First-principles data

compound	symmetry	system	method	remark	result
Pb2Sn2MgCdS6	C2	-	TASK	doubtful	electron effective mass 0.37 m_e
Ba₃Mg₂Cu₂As₄	P3̄m1	+2% [112̄0] uniaxial strain	TASK	-	calculated band gap 0.89 eV
K3SbO4	P-43n	-4.5% biaxial strain in the (001) plane, other dimensions held	TPSSh	-	calculated band gap 4.16 eV
InGa₂BAs₄	P4̄m2	-	MACE-MPA-0 (machine-learned potential)	-	shear modulus (Hill average) 29.14 GPa; Young's modulus (Hill average) 76.13 GPa; elastic constant C11 107.7 GPa; elastic constant C12 28.98 GPa; elastic constant C13 54.53 GPa; elastic constant C33 101.1 GPa